Calculated properties

r²SCAN+rVV10 run on tetragonal SnLa2O (P4/nmm, tetragonal) finished: G = 32 GPa, elastic modulus = 85 GPa
r²SCAN run on RbKMgCl4 (Pnma) finished: magnetic moment = 0.0 μB per atom